Calculated properties

At the r2SCAN on HSE06 geometries level, a substitutional antimony impurity at the lanthanum site in hexagonal lanthanum oxide (P-3m1, #164) (charge +1, spin 1/2, about C3v symmetry, nucleus: La with 7 O at 2.38 to 2.78 Å, 5.3 Å from the atom with the most spin, mean of 3 alike) (remark: this charge is never the stable one; the isotropic part lacks core polarization) shows a ¹³⁹La isotropic hyperfine coupling constant of 7.88 MHz and an anisotropic ¹³⁹La hyperfine coupling constant b (A∥ = a + 2b) of 0.26 MHz.